First-principles data

| Formula | Symmetry | Functional | Result |
|---|---|---|---|
| Pt6Ni5Al | C2/m | DFT (r2SCAN) | density of electronic states g(E) within roughly 0.4 eV on either side of the Fermi level 0.894 states/eV per atom; spin polarization P close to the Fermi level -55.02 %; largest on-site spin moment 0.904 μB |
| Ba2Ag4SnGe3 | Amm2 | DFT (r2SCAN) | density ρ 7.218 g/cm3; nearest-neighbor distance averaged over all atoms 2.824 Å; a 6.636 Å; b 6.644 Å; cell length c 10.88 Å; average distance d_avg from Sn to the 5 nearest atoms 2.834 Å |